With DFT (r2SCAN), we obtain for the (010) Se3 Tl2 surface [C2/c, no. 15] (film thickness 12.6 Å) a surface formation energy of 0.19 J m⁻².

With MACE-MPA-0 (machine-learned potential), we obtain for a neutral Zr interstitial in Na2ZrF6 [P-31m] (27-atom cell, from the pure elements) an E_form of 4.11 eV.

With hybrid DFT (HSE06), we obtain for a Co-on-Ni substitution (Co_Ni) in trirutile NiTa2O6 (1 in every 4 substituted) (remark: doubtful: it includes the strain energy of another functional's geometry) an energy of substitution of -0.25 eV.

With HISS, we obtain for the (001) ordered Mg0.5Zn0.5S surface [Pnma, no. 62] (film thickness 20.6 Å) a VBM depth below vacuum of 6.70 eV.

Calculations on La4 Sn3 Y1 [I4/mcm, no. 140] with DFT (PBEsol) (remark: without LO-TO splitting) yield a highest-frequency Γ mode without LO–TO splitting of 183 cm-1.

Calculations on an In-on-Ge substitution (In_Ge) (site 1 of 3) in ordered Ge0.6Si0.4 [C2/c, no. 15] (1 in every 18 substituted) with MACE-MPA-0 (machine-learned potential) yield an energy of substitution of 0.83 eV.

With DFT (PBEsol), we obtain for a neutral O vacancy (V_O) (site 1 of 3) in F1 In1 O4 W1 [C2/m, no. 12] (42-atom host supercell, chemical potentials taken from the elemental phases) an E_form of 4.50 eV.

With vdW-DF3-opt2, we obtain for neutral interstitial Li (Li_i) in Cd6 Hg1 Se7 [R3m, no. 160] (42-atom host supercell, chemical potentials taken from the elemental phases) (remark: doubtful: it includes the strain energy of another functional's geometry) an E_form of -0.86 eV.

Calculations on C1 N4 Ti5 [I4/mmm, no. 139] with r2SCAN+rVV10 yield a volume per atom of 9.5 Å³/atom.

With HSE12s, we obtain for Fe2 Te1 [P-3m1, no. 164] a largest single-site spin moment (m_max) of 3.246 μB.

With DFT (PBEsol), we obtain for ordered Cd0.25Hg0.25Zn0.5Se0.125S0.875 [Pm, no. 6] a volume per atom of 22.5 Å³/atom.

With DFT (r2SCAN), we obtain for a neutral V vacancy in Zr2VPt [P4/mmm] (32-atom cell) a density of states within about 0.4 eV of the Fermi energy of 0.730 states/eV per atom, a spin polarisation near the Fermi level of -38.08 %, a total magnetic moment per cell of 11.2 μB and a largest single-site spin moment (m_max) of 2.031 μB.